Computed values

## ZrHfO₄ in Pc, No. 7, La on the Zr site neighboring La on the Zr site (LaZr–LaZr), polar orthorhombic phase, Hf and Zr in alternate (001) planes, charge -1, spin 1/2, about C1 symmetry, nucleus: Hf with 7 O at 1.98 to 2.30 Å, 3.97 Å from the atom with the most spin
HSE06 hybrid DFT results
remark: this charge is never the stable one; the isotropic part lacks core polarization
smallest-magnitude principal value of the ¹⁷⁷Hf hyperfine tensor: 9.82 MHz
¹⁷⁷Hf A-tensor eigenvalue of intermediate magnitude: 10.1 MHz
principal component of A(¹⁷⁷Hf) with the largest absolute value: 24.7 MHz

## monoclinic HfO2 in P21/c, W on Hf's site next to Zr on Hf's site, charge 0, spin 1, about C1 symmetry, nucleus: Hf with 7 O at 2.05 to 2.24 Å, 3.42 Å from the atom with the most spin
HSE06 hybrid DFT results
remark: hardly checked against measurements for such a metal; the isotropic part lacks core polarization
smallest-magnitude principal value of the ¹⁷⁷Hf hyperfine tensor: 4.81 MHz
¹⁷⁷Hf A-tensor eigenvalue of intermediate magnitude: 5.21 MHz
principal component of A(¹⁷⁷Hf) with the largest absolute value: 5.61 MHz